Calculated properties

PBEsol gives rhombohedral Al4C3 [R-3m] (-1.6% biaxial strain in the (0001) plane) a strain along the (0001) plane normal of 0.481 %.
PBEsol predicts that aluminum nitride (AlN) (+1.5% biaxial strain in the (0001) plane) has a strain along the (0001) plane normal of -0.935 %.
PBEsol gives NiAs-type SnCu [P63/mmc] (-1.2% biaxial strain in the (0001) plane) a strain along the (0001) plane normal of 0.750 %.
PBEsol gives wurtzite cadmium sulphide [P6₃mc] (+1% biaxial strain in the (0001) plane) a strain along the (0001) plane normal of -0.957 %.